First-principles data

Ag6O8SSi (I41/amd, No. 141) by r²SCAN -> energy of formation -1.08 eV/atom
defect chalcopyrite CdIn2Te4 (I-4, No. 82) by r2SCAN+rVV10 -> energy of formation -0.47 eV/atom
AsMnO6Pt (P-31c, No. 163) by r²SCAN -> energy of formation -1.25 eV/atom
GaSbSn2 (I-42d, No. 122) by r2SCAN+rVV10 -> energy of formation -0.02 eV/atom
BeKO4P (Pna21, No. 33) by r²SCAN -> energy of formation -2.70 eV/atom
K2O8S2Sr (C2, No. 5) by r²SCAN -> energy of formation -2.23 eV/atom
CdKScTe3 (Cmcm, No. 63) by r2SCAN+rVV10 -> energy of formation -1.12 eV/atom
Br4CsHg2 (P1, No. 1) by r2SCAN+rVV10 -> energy of formation -0.93 eV/atom
LaOSn (P4/nmm, No. 129) by r²SCAN -> energy of formation -2.33 eV/atom
S2Sc3Te2 (C2/m, No. 12) by r2SCAN+rVV10 -> energy of formation -1.81 eV/atom
CdMg2S4Zn (I-42m, No. 121) by HSE06 -> energy of formation -1.22 eV/atom
AgF6LuRb2 (P21/c, No. 14) by HSE06 -> energy of formation -3.07 eV/atom
Hg3WO6 (P-1) by r2SCAN+rVV10 -> energy of formation -1.16 eV/atom
O5Sc2Si (C2/c, No. 15) by r²SCAN -> energy of formation -3.57 eV/atom
VW (Cmmm, No. 65) by r²SCAN -> energy of formation -0.07 eV/atom
O4SnZr (P2/c, No. 13) by PBE0 -> energy of formation -2.62 eV/atom